Computed values

potassium cadmium fluoride (KCdF3) (Pm-3m, cubic) (same cell size and shape as KZnF3) was studied in WC, where its bulk modulus equals 179 GPa. Within EAM (force field), intermetallic Fe2PtPd (I4/mmm, tetragonal) is found to have a bulk modulus of 188 GPa.